First-principles data

Crystal	Symmetry	Case	Method	Remark	Result
Ni₃PtFe₃Mn	Imm2	(010) slab, 9.0 Å film	GGA-PBEsol	-	surface energy 2.59 J/m²
Pd₂Ge	P31m	As replacing Ge (site 2 of 2), 1 in 9	GGA-PBEsol	-	substitution energy 0.42 eV
SnCsF₂Br	Cm	neutral F vacancy defect, 35-atom cell, from the pure elements	r²SCAN	doubtful: it includes the strain energy of another functional's geometry	formation energy 4.91 eV
Nb₂TiK₃O₉	P-3m1	neutral K vacancy defect (site 1 of 2), 30-atom cell	r²SCAN	-	density of states within about 0.4 eV of the Fermi level 0.454 states/eV per atom
Cu7Zn	Fm-3m	neutral Cu vacancy (next to 12 Cu), 32-atom cell	r²SCAN+D3(BJ)-ATM	-	density of states within about 0.4 eV of the Fermi level 0.293 states/eV per atom
AgCa₂	Pnma	(110) slab, 5.3 Å film	r²SCAN	-	theoretical band gap 0.00 eV
WMoSSe3	Pmm2	neutral S-on-Se antisite (site 2 of 3), 48-atom cell, from the pure elements	LDA	doubtful: it includes the strain energy of another functional's geometry	formation energy -0.72 eV
Sr₃GeSe₄	Pmn2₁	neutral Ge vacancy defect, 32-atom cell, from the pure elements	GGA-PBEsol	doubtful: the cell, or its vacuum, may be too small for this result	formation energy 1.36 eV
La4GeTe3	Cmmm	S substituting for Te (site 2 of 2), 1 in 12	r²SCAN	-	density of states within about 0.4 eV of the Fermi level 0.441 states/eV per atom
InAgSeTe	Cc	(010) slab, 4.4 Å film	sX-LDA	-	ionization energy 6.30 eV
AsP₃	-	Pb replacing As in a sheet, 1 in 12	PBEsol+D3(BJ)	-	net spin moment of the cell 1 μB; largest spin moment on one atom 0.094 μB
Ti8Al2C3N3	P-3m1	O substituting for N (site 2 of 2), 16.7% O	r²SCAN	-	density of states within about 0.4 eV of the Fermi level 0.359 states/eV per atom
CoPt2Ni	-	(100) film, about 9 Å thick ({110} on the underlying tetragonal axes), with Pd for the outermost Pt	HSE	-	theoretical band gap 0.00 eV
W₅Ta₂Ti	I4/mmm	neutral antisite W on the Ti sublattice, 32-atom cell	HSE	-	density of states within about 0.4 eV of the Fermi level 0.628 states/eV per atom
alpha-GeTe	R3m	Cr replacing Ge, 6.25% Cr	GGA-PBEsol	-	net spin moment of the cell 4 μB; largest spin moment on one atom 3.657 μB
PtTl₂Cl₆	Fm-3m	Ga replacing Pt, 1 in 4	r²SCAN	-	theoretical widest gap near the Fermi level 1.816 eV; theoretical gap between filled and empty levels 0.000 eV
ScNi	-	(110) film, about 9 Å thick	vdW-DF-C09	-	density of states within about 0.2 eV of the Fermi level 0.638 states/eV per atom
Tl2PdClBr3	Amm2	-	GGA-PBEsol	-	electron effective mass 0.65 electron masses
CuUSb₂	P4/nmm	(100) slab, 4.3 Å film	rMS-RPBEl	doubtful: it includes the strain energy of another functional's geometry	surface energy 0.79 J/m²
In₆Au₅Sb₄	P1	-	GGA-PBEsol	-	lattice constant a 4.660 Å; lattice constant b 8.079 Å; lattice constant c 10.53 Å
HfTiPd4Al2	P-6m2	Ge substituting for Al, 1 in 8	GGA-PBEsol	-	density of states within about 0.4 eV of the Fermi level 0.579 states/eV per atom
Pt₆Y₂P	R-3m	(0001) slab, 17.0 Å film	r²SCAN+SOC	doubtful: it includes the strain energy of another functional's geometry	surface energy 1.09 J/m²
Pb₂CsF₅	I4/mmm	(100) slab, 11.8 Å film	HSE	doubtful: the cell's symmetry or starting geometry may have kept it from a lower structure	surface energy 0.21 J/m²
ZnLiCl₃	-	neutral Li vacancy defect in a sheet, 40-atom cell, from the pure elements	r²SCAN	-	formation energy 5.30 eV